[SCAN+rVV10] Rh5Mg in Cmmm: density of electronic states g(E) within roughly 0.2 eV on either side of the Fermi level = 1.141 states/eV per atom